Ta in P4_2/mnm, C bound to a monovacancy, the lowest of the inequivalent Ta sites, C next to 7 Ta, host Ta displaced off the lattice sites; DFT-r2SCAN (remark: not checked against measurements; includes the vacancy's move to another kind of site); vacancy trapping energy of interstitial carbon neglecting zero-point energy (positive when trapping is favorable): 0.34 eV; vacancy trapping energy of interstitial carbon with zero-point correction (positive when trapping is favorable): 0.34 eV